First-principles data

When La₇O₃₀Ta₃W₄ [P1̄, #2] is calculated with r2SCAN meta-GGA, the cohesive energy with spin-orbit coupling is 6.99 eV/atom.

When HfMgN₂ [Pnma, #62] is calculated with r2SCAN meta-GGA, the cohesive energy with spin-orbit coupling is 5.96 eV/atom.

When CaHfO₁₂S₃ [R3c, #161] is calculated with r2SCAN meta-GGA, the cohesive energy with spin-orbit coupling is 5.17 eV/atom.

When IrNa₄O₅ [P1̄, #2] is calculated with r2SCAN meta-GGA, the cohesive energy with spin-orbit coupling is 3.97 eV/atom.

When ClLaPt [R3̄m, #166] is calculated with r²SCAN+rVV10, the cohesive energy with spin-orbit coupling is 5.51 eV/atom.

We ran r²SCAN+rVV10 on Cl₈H₂PtRb [P1̄, #2] and found that its cohesive energy with spin-orbit coupling is 2.65 eV/atom.

We ran r2SCAN meta-GGA on AlCa₂O₆Os [P2₁/c, #14] and found that its cohesive energy with spin-orbit coupling is 5.89 eV/atom.

We ran r2SCAN meta-GGA on Al₆Ca₄O₁₆W [I4̄, #82] and found that its cohesive energy with spin-orbit coupling is 6.26 eV/atom.

When LiPtF6 [P-31c] is calculated with r2SCAN meta-GGA, the cohesive energy with spin-orbit coupling is 3.42 eV/atom.

When KCrOsO6 [P312] is calculated with r2SCAN meta-GGA, the cohesive energy with spin-orbit coupling is 4.83 eV/atom.

We ran r2SCAN meta-GGA on C₂CuHf₄S [P6̄m2, #187] and found that its cohesive energy with spin-orbit coupling is 6.74 eV/atom.

When KOsCl2F6 [Pmmn] is calculated with r²SCAN+rVV10, the cohesive energy with spin-orbit coupling is 3.61 eV/atom.

When Hf₃Rb₄S₁₄ [C2/c, #15] is calculated with r²SCAN+rVV10, the cohesive energy with spin-orbit coupling is 4.39 eV/atom.

We ran r2SCAN meta-GGA on LiNaO₃Pt [P2₁/m, #11] and found that its cohesive energy with spin-orbit coupling is 4.08 eV/atom.

We ran r²SCAN+rVV10 on C₂₀H₃₀N₁₀P₂PtS₂ [P1̄, #2] and found that its cohesive energy with spin-orbit coupling is 4.51 eV/atom.

We ran r2SCAN meta-GGA on CoLiPtS₄ [Imma, #74] and found that its cohesive energy with spin-orbit coupling is 4.02 eV/atom.

When LaTaO4 [I41/a] is calculated with r2SCAN meta-GGA, the cohesive energy with spin-orbit coupling is 7.29 eV/atom.

When C2H10F7N2Ta [C2/c] is calculated with r²SCAN+rVV10, the cohesive energy with spin-orbit coupling is 4.35 eV/atom.

When O₆Pt₂Rb₃ [R3̄, #148] is calculated with r2SCAN meta-GGA, the cohesive energy with spin-orbit coupling is 3.85 eV/atom.

We ran r2SCAN meta-GGA on IrLaO₆Rh [P3̄1c, #163] and found that its cohesive energy with spin-orbit coupling is 5.31 eV/atom.

When NiRb₂S₄Ta [Fddd, #70] is calculated with r²SCAN+rVV10, the cohesive energy with spin-orbit coupling is 4.55 eV/atom.

When Ir₂MgNa₃O₆ [C2/m, #12] is calculated with r2SCAN meta-GGA, the cohesive energy with spin-orbit coupling is 4.50 eV/atom.

When Cl₆CuKOs [C2, #5] is calculated with r²SCAN+rVV10, the cohesive energy with spin-orbit coupling is 3.37 eV/atom.

We ran r2SCAN meta-GGA on Hf₅Ti [Imm2, #44] and found that its cohesive energy with spin-orbit coupling is 5.77 eV/atom.

We ran r2SCAN meta-GGA on IrMg₂Zr [F4̄3m, #216] and found that its cohesive energy with spin-orbit coupling is 4.27 eV/atom.

We ran r²SCAN+rVV10 on OsCl2F3 [P-1] and found that its cohesive energy with spin-orbit coupling is 3.66 eV/atom.

When IrK₂O₄Rb₂ [C2/m, #12] is calculated with r2SCAN meta-GGA, the cohesive energy with spin-orbit coupling is 3.70 eV/atom.

When F₂NaO₂Os [P2₁/c, #14] is calculated with r2SCAN meta-GGA, the cohesive energy with spin-orbit coupling is 4.69 eV/atom.

We ran r²SCAN+rVV10 on RbNaOsCl6 [C2] and found that its cohesive energy with spin-orbit coupling is 3.35 eV/atom.

We ran r2SCAN meta-GGA on Ca₂Li₃S₆Ta [C2/m, #12] and found that its cohesive energy with spin-orbit coupling is 4.54 eV/atom.

When C₈H₈O₄W [Aea2, #41] is calculated with r²SCAN+rVV10, the cohesive energy with spin-orbit coupling is 5.06 eV/atom.

We ran r2SCAN meta-GGA on Cu₂NaS₄Ta [Ama2, #40] and found that its cohesive energy with spin-orbit coupling is 4.41 eV/atom.